Q: What does r2SCAN + T-matrix and Boltzmann transport give for Sr on Ga's site in ZnInGaO4 (R3m) (ordered model, charge -1, no free-carrier scattering, 1e20 defects/cm³) (remark: this method missed its lab check on dopants that give free carriers; the defect's scattering is probably a little low; the real, disordered material conducts heat much less well)?
A: The lattice thermal conductivity at 300 K (perpendicular to c) is 20.2 W/(m K) and the lattice thermal conductivity at 300 K (along c) is 14.1 W/(m K).

Task: estimate the HSE06 (partly with r2SCAN force constants) + T-matrix and Boltzmann transport result for an interstitial nitrogen atom in β-gallium(III) oxide (neutral, 1 unpaired electron, 1e20 defects/cm³, axes b < c < a) (remark: the same calculation in r2SCAN missed its lab check; leaves out scattering by the defect's spin or reorientation).
Answer: lattice thermal conductivity at 300 K (along a) 11.3 W/(m K), lattice thermal conductivity at 300 K (along b) 17.3 W/(m K) and lattice thermal conductivity at 300 K (perpendicular to a and b) 15.1 W/(m K)

Task: estimate the r2SCAN + T-matrix and Boltzmann transport result for Gd on C's site in 4H-SiC (P63mc) (4H polytype, quasi-cubic (k) C site, charge +2, 1 unpaired electron, Gd relaxed off the site, no free-carrier scattering, 1e20 defects/cm³) (remark: this method missed its lab check on dopants that give free carriers; the defect's scattering is probably a little low; leaves out scattering by the defect's spin or reorientation; may not be converged in the phonon mesh).
Answer: lattice thermal conductivity at 300 K (perpendicular to c) 86.9 W/(m K) and lattice thermal conductivity at 300 K (along c) 86.2 W/(m K)

Task: estimate the r2SCAN + T-matrix and Boltzmann transport result for a substitutional potassium dopant in silicon (Si) (q = 0, 1 unpaired e⁻, off-site K) (remark: this method missed its lab check; leaves out scattering by the defect's spin or reorientation; rough, as an atom is too loosely held to be harmonic).
Answer: lattice thermal conductivity at 300 K (1e17 defects/cm³) 164 W/(m K), lattice thermal conductivity at 300 K (1e18 defects/cm³) 155 W/(m K), lattice thermal conductivity at 300 K (1e19 defects/cm³) 116 W/(m K) and lattice thermal conductivity at 300 K (1e20 defects/cm³) 52.2 W/(m K)

Q: What does HSE06 (partly with r2SCAN force constants) + T-matrix and Boltzmann transport give for an interstitial nickel atom in zinc oxide (ZnO) (q = +2, S = 2/2, n_def = 1×10²⁰ cm⁻³, without phonon–carrier scattering, orientational average) (remark: the same calculation in r2SCAN missed its lab check on dopants that give free carriers; the defect's scattering is probably a little low; leaves out scattering by the defect's spin or reorientation)?
A: The lattice thermal conductivity at 300 K (free paths limited by boundaries to 20 nm) is 8.15 W/(m K), the lattice thermal conductivity at 300 K (free paths limited by boundaries to 100 nm) is 14.0 W/(m K) and the lattice thermal conductivity at 300 K (free paths limited by boundaries to 1000 nm) is 22.8 W/(m K).

Q: What does PBEsol (partly with r2SCAN force constants) + T-matrix and Boltzmann transport give for a manganese-on-gallium substitution in gallium nitride (GaN) (q = +2, S = 2/2, n_def = 1×10²⁰ cm⁻³, without phonon–carrier scattering, orientational average) (remark: the same calculation in r2SCAN missed its lab check on dopants that give free carriers; the defect's scattering is probably a little low; leaves out scattering by the defect's spin or reorientation; the change in the bonds probably reaches beyond the atoms calculated; from a small supercell, whose images affect the defect strongly)?
A: The lattice thermal conductivity at 300 K (free paths limited by boundaries to 20 nm) is 16.4 W/(m K), the lattice thermal conductivity at 300 K (free paths limited by boundaries to 100 nm) is 38.1 W/(m K) and the lattice thermal conductivity at 300 K (free paths limited by boundaries to 1000 nm) is 80.5 W/(m K).

Task: estimate the HSE06 (partly with r2SCAN force constants) + T-matrix and Boltzmann transport result for a tungsten-on-gallium substitution in gallium arsenide (GaAs) (neutral charge state with 1 unpaired electron) (remark: the same calculation in r2SCAN missed its lab check; leaves out scattering by the defect's spin or reorientation; from a small supercell, whose images affect the defect strongly; the force constants are rough).
Answer: lattice thermal conductivity at 300 K (1e17 defects/cm³) 46.1 W/(m K), lattice thermal conductivity at 300 K (1e18 defects/cm³) 45.8 W/(m K), lattice thermal conductivity at 300 K (1e19 defects/cm³) 42.4 W/(m K), lattice thermal conductivity at 300 K (1e20 defects/cm³) 28.1 W/(m K) and lattice thermal conductivity at 300 K (1e21 defects/cm³) 11.0 W/(m K)